DFT results

Ge(100)/MgSiN2(100) was studied in r²SCAN+rVV10 with HSE06 band edges, where its valence offset (film less substrate) equals 2.42 eV and its conduction offset (film less substrate) equals -2.50 eV.